crystal, space group, case, theory, remark, result
elementary step *SiCl2I → *SiClI + *Cl on the Ni/Si-terminated (010) facet of NiSi in the cell setting with b < a < c, -, -, RPBE//rev-vdW-DF2, not checked against measurements, reaction energy at infinite separation of the adsorbed species -0.74 eV
"Hg-doped InAs (F-43m, 6.25% of In sites substituted, 1.1×10²¹ cm⁻³)", -, "ordered neutral dopants, r2SCAN+rVV10 lattice parameters of the pristine host, spin-orbit coupling neglected", TASK on r²SCAN geometries, the same calculation in HSE06 missed its lab check, calculated band gap change of the undoped host at the same hole concentration in a jellium background 0.024 eV; shift of the absorption edge to higher energy in the dopant-free host with the same number of holes in jellium 0.595 eV; optical effective mass of the undoped host with the same number of holes in a jellium background 0.490 m0; unscreened plasma energy of the pristine host with as many holes and a uniform compensating background charge 1.77 eV
beta-Si3N4, P63/m, "C on Si's site next to Hf on Si's site, in its lowest form at each charge", r²SCAN, not checked against measurements, "(0/−) defect level above the top of the valence band 2.83 eV; pressure dependence of the (0/-1) level above E_V, d(E_T − E_V)/dP 8 meV/GPa; d(E_C − E_T)/dp, 0/-1 level 6 meV/GPa"
gas-phase ligand-exchange reaction WH3(O)Cl + AlH3 → WH4(O) + AlH2Cl, -, -, collision-limit rate theory on PBE0-D3(BJ)//ωB97X-D3(BJ), "not checked against measurements; no saddle was found, and the real rate may be far lower; the pair may be trapped as a complex", upper bound on log10 k_HPL at 100 °C (k in cm³/molecule/s) -13.3; upper bound on log10 k_HPL at 200 °C (k in cm³/molecule/s) -12.2; upper bound on log10 k_HPL at 300 °C (k in cm³/molecule/s) -11.5; upper bound on log10 k_HPL at 400 °C (k in cm³/molecule/s) -11.1
a shorted capacitor of tetragonal (P4mm) PbTiO3 (001) between Au(001) electrodes, -, "17 cation planes thick, ending in TiO2, fcc Au strained to fit the film, abrupt single-domain model, planes counted from the interface that the polarization points away from", r²SCAN+rVV10, not checked against measurements; the electrode is strained by up to 5.7%, LDOS at E_F (cation plane 1) 0.012 per eV per cation; LDOS at E_F (cation plane 2) 0.0036 per eV per cation; LDOS at E_F (cation plane 3) 0.00057 per eV per cation; LDOS at E_F (cation plane 4) 0.00019 per eV per cation; LDOS at E_F (cation plane 5) 3.4e-05 per eV per cation; LDOS at E_F (cation plane 6) 1.4e-05 per eV per cation
monoclinic HfO2, P21/c, "Bi atom occupying a Hf lattice site, charge 0, spin 1/2, about C1 symmetry, nucleus: O with 2 Hf at 2.02 to 2.12 Å and 1 Bi at 2.12 Å, 2.12 Å from the atom with the most spin", r²SCAN on HSE06 geometries, this charge is never the stable one, ¹⁷O NQCC -3.21 MHz; site spin magnetisation (Voronoi-cell integration) 0.108 electrons
monoclinic ZrO2, P21/c, "Ti on Zr's site next to interstitial F, charge -2, spin 1/2, about C1 symmetry, nucleus: Ti with 7 O at 1.97 to 2.44 Å, part of the defect and with the most spin", PBEsol on HSE06 geometries, "transition-metal guests' couplings missed their lab check; much of the isotropic part may be the PAW potential's error; the orbital term is left out, and may be large", isotropic HFCC of titanium-47 30.0 MHz
reaction Ti(N(CH3)2)3(Cp)* → Ti(cyclo[CCHCHCHCH])(N(CH3)2)3* + H* on Si/Ti-terminated C54-TiSi2(131) (axes a < b < c), -, -, harmonic transition-state theory on rev-vdW-DF2, "this method missed its lab check on barriers; an adsorbate's ring lies on the surface, and has nearly left its metal; the barrier may be too low, as DFT didn't follow the whole path", "base-10 logarithm of the forward reaction rate constant in s⁻¹ at 200 °C 11.7; base-10 logarithm of the forward reaction rate constant in s⁻¹ at 300 °C 11.8; base-10 logarithm of the forward reaction rate constant in s⁻¹ at 400 °C 11.9; log10 of the reverse rate constant in s⁻¹ at 300 °C, per site at unit coverages 6.9"
gaseous GaCl(NEtMe), -, name: chloro(ethylmethylamido)gallium, binary-encounter-Bethe (BEB) theory on G0W0 levels//ωB97X-D3(BJ), not checked against measurements, total electron ionization cross section at 70 eV 17.9 Å²; total electron ionization cross section at 100 eV 17.4 Å²; total electron ionization cross section at 200 eV 13.9 Å²; total electron ionization cross section at 500 eV 8.33 Å²; total electron ionization cross section at 1000 eV 5.14 Å²
GaN, F-43m, "in tension along [110], other stresses relaxed", r²SCAN, -, lateral strain in the [001] direction at 1% elongation -0.6 %; lateral strain in the [001] direction at 2.5% elongation -1.5 %; lateral strain in the [001] direction at 5% elongation -3.1 %; lateral strain in the [001] direction at 7.5% elongation -4.7 %; lateral strain in the [001] direction at 10% elongation -6.5 %; lateral strain in the [001] direction at 12.5% elongation -8.2 %
amorphous In-Ga oxide (In:Ga = 1:2), -, "O atom (bonded to 2 In and 2 Ga; 2.51 Å from the defect) at an O vacancy (charge +2; the missing O was bonded to 1 In and 2 Ga; nearest metals Ga at 2.1 Å, Ga at 2.2 Å, In at 2.9 Å, In at 3.3 Å and Ga at 3.4 Å)", LAK on r²SCAN geometries, such values missed their lab check; a learned potential made the glass, C_Q (e²qQ/h) of ¹⁷O 1.59 MHz
otherwise hydrogen-terminated Si(110) surface, -, "those unreacted Si-H bonds that were held in place (8 per cell) around the step Ga(CH3)3(g) → Ga(CH3)2* + CH3* (at two bonded surface atoms (bare Si and bare Si)), lateral cell size 1.3 nm²", finite-field PBEsol, not checked against measurements; the product may have lower forms; each bond is taken as a local mode, total IR intensity of their stretching modes after the reaction step (electric field normal to the surface) 46 km/mol
unmodified aluminum (111), -, "ordered monolayer of the alcohol C10H5F17O (R-OH → RO* + ½ H2, R = 1H,1H,2H,2H-perfluorodecyl)", optB88-vdW on rev-vdW-DF2 geometries, "not checked against measurements; a thicker slab binds a little more weakly; a small difference, which magnifies errors", differential reaction energy per molecule from 2.42 to 2.90 molecules/nm² (negative = favorable) -2.0 eV; differential reaction energy per molecule from 2.90 to 3.63 molecules/nm² (negative = favorable) -2.0 eV
AlN, -, "Mg atom occupying an Al lattice site adjacent to a Hf atom occupying an Al lattice site, charge -1, spin 1/2, about Cs symmetry, nucleus: Mg with 4 N at 2.01 to 2.07 Å, part of the defect, 3.11 Å from the atom with the most spin", r²SCAN on HSE06 geometries, -, ²⁵Mg nuclear quadrupole coupling constant 5.77 MHz; site spin magnetisation (Voronoi-cell integration) 0.000 electrons
a-InZnO (In:Zn = 1:3), -, "Zn atom (bonded to 4 O; 3.61 Å from the defect) at interstitial H (charge -1; as H on metal; nearest metals Zn at 1.6 Å, Zn at 1.9 Å, In at 2.2 Å, Zn at 3.0 Å and Zn at 3.1 Å)", HSE06 on r²SCAN geometries, such values missed their lab check; a learned potential made the glass; usually not the lowest form at this charge, C_Q(⁶⁷Zn) 11.1 MHz
amorphous InGaZnO_x (In/Ga/Zn molar ratio 4/2/3), -, "Zn atom (bonded to 3 O; to 5 O without the defect; 1.95 Å from the defect) at an O vacancy holding one H (charge -1; as H on metal; the missing O was bonded to 1 In, 1 Ga and 2 Zn; nearest metals Ga at 1.7 Å, Zn at 1.9 Å, Zn at 1.9 Å, In at 2.6 Å and Ga at 3.2 Å)", HSE06 on r²SCAN geometries, "such values missed their lab check; a learned potential made the glass; metals trap two of the electrons, and in HSE06 such forms are almost never as stable as charge +1", C_Q(⁶⁷Zn) 17.4 MHz
Ge, -, "substitutional S atom, defects of charge +2, ignoring scattering from mobile carriers", r²SCAN + T-matrix and Boltzmann transport, this method missed its lab check on dopants that give free carriers, number density of defects degrading the 300 K lattice thermal conductivity by 10% 3e+19 per cm³; number density of defects degrading the 300 K lattice thermal conductivity by 50% 4.3e+20 per cm³
cubic Y2O3, -, "Ca atom occupying an Y lattice site adjacent to an Al atom occupying an Y lattice site, charge 0, spin 1/2, on the Y site with 6 O at a mean 2.28 Å and the Y site with 6 O at a mean 2.28 Å, about C1 symmetry, nucleus: O with 1 Al at 1.88 Å and 3 Y at 2.40 to 2.59 Å, 2.72 Å from the atom with the most spin", r²SCAN on HSE06 geometries, "a lower, rearranged state exists; in a test radical the isotropic part was over 25% off the all-electron value", ¹⁷O hyperfine coupling (A_xx + A_yy + A_zz)/3 -19.3 MHz; ¹⁷O dipolar hyperfine coupling T (A∥ = a_iso + 2T) -20.6 MHz
monoclinic (P21/c) Hf0.5Zr0.5O2 with Ba on 6.25% of the cation sites and W on 6.25% of the cation sites, -, "stress-free, one quasi-random Hf14Zr14Ba2W2O64 cell", r²SCAN+rVV10, -, mean Bader charge on Ba atoms 1.55 e; mean Bader charge on Hf atoms 2.72 e; mean Bader charge on Zr atoms 2.68 e; mean Bader charge on W atoms 3.16 e; mean Bader charge on O atoms -1.33 e
freestanding (101)-oriented tetragonal Hf0.5Zr0.5O2 (P42/nmc) thin film with a thickness of 5 cation layers, -, "(hkl) in the 3.6 × 3.6 × 5.2 Å cell setting, Hf/Zr ordered in alternate planes, 1×2 in-plane supercell, no adsorbates", r²SCAN on r²SCAN+rVV10 geometries, not checked against measurements; it may have no barrier to the lower form; only metastable, E_surf (mean of both faces) 1.25 J/m^2; energy with respect to the bulk monoclinic (P21/c) phase 465.3 meV per cation; magnitude of the vacuum-level step across the film 0.04 eV
interstitial H near the interface of non-crystalline SiO2 on β-Ga2O3(010), -, "5.3 Å into the β-Ga2O3 from interface 2, bonded to 1 O at charge +1, bonded to 1 O at charge -1", HSE, "one site in one model; the H stays a proton, with its electrons on the stack's own atoms; this method missed its lab check", "ε(+1/-1) above the β-Ga2O3 valence band maximum 4.19 eV; transition level below conduction band of β-Ga2O3 (+1/-1) 0.01 eV; ε(+1/-1) − E_VBM, a-SiO2 4.02 eV; separation between the amorphous SiO2 conduction-band edge and the +1/-1 trap level, E_C − E_t 3.45 eV"
HF2⁻ attack on cluster-modeled low-k organosilicate (Si(CH3)(OH)2-OSiH3) in water with Si-O bond rupture, -, "associative attack at 1 molar etchant, with 6 more water molecules included explicitly", PBE0-D3(BJ)/SMD//B3LYP-D4, this method missed its lab check, "Gibbs free energy of the reactant complex relative to the separated reactants at 25 °C 10.1 kJ mol⁻¹; relative Gibbs energy of TS1 (Si-F formation, 25 °C, separated reactants taken as zero) 62.3 kJ mol⁻¹; free energy of the adduct intermediate relative to the isolated reactants at 25 °C 50.1 kJ mol⁻¹; Gibbs free energy ΔG at 25 °C of the second transition state, in which the Si–O bond breaks and H is transferred, referenced to infinitely separated reactants 55.2 kJ mol⁻¹; product-complex free energy at 25 °C, referenced to the free reactants 7.7 kJ mol⁻¹"
α-Al2O3, R-3c, "F on O's site next to Hf on Al's site, charge -1, spin 1/2, about C1 symmetry, nucleus: Al with 5 O at 1.89 to 2.05 Å, 3.05 Å from the atom with the most spin", HSE, -, ²⁷Al quadrupolar coupling constant -9.78 MHz; asymmetry of the EFG tensor 0.21; site spin magnetisation (Voronoi-cell integration) -0.007 electrons; local s-channel spin population (PAW-sphere projection) -0.010 electrons; local p-channel spin population (PAW-sphere projection) -0.006 electrons; atomic d spin population ρ_d (PAW sphere) 0.001 electrons
a-GaZnO (Ga:Zn = 5:1), -, "O atom (bonded to 3 Ga; 2.39 Å from the defect) at interstitial H (charge +1; as a hydroxyl; nearest metals Ga at 2.4 Å, Ga at 2.5 Å, Ga at 2.9 Å, Ga at 3.0 Å and Ga at 3.0 Å)", r²SCAN, such values missed their lab check; a learned potential made the glass, C_Q (e²qQ/h) of ¹⁷O -3.76 MHz; asymmetry η_Q of the quadrupole coupling tensor 0.65